DFT results

Calculations on Ba3Cu2O5 (Immm) with DFT-r2SCAN yield a largest site-resolved magnetic moment of 0.44 Bohr magnetons, a J_s of 0.00 T and a min(E_non-FM) − E_FM of -70 meV per magnetic atom.

With r2SCAN+U, we obtain for Mg2CoO4 (Cmmm) a largest site-resolved magnetic moment of 1.04 Bohr magnetons, a J_s of 0.00 T and a min(E_non-FM) − E_FM of -7 meV per magnetic atom.

With r2SCAN+U, we obtain for MnTiGeO6 (Pmn21) a largest site-resolved magnetic moment of 2.57 Bohr magnetons, a J_s of 0.00 T and a min(E_non-FM) − E_FM of -13 meV per magnetic atom.

Calculations on VSb (P4/nmm) with r2SCAN+rVV10 yield a largest site-resolved magnetic moment of 1.40 Bohr magnetons, a J_s of 0.00 T, an absolute spin polarisation at the Fermi level of 0.00 % and a min(E_non-FM) − E_FM of -95.6 meV per magnetic atom.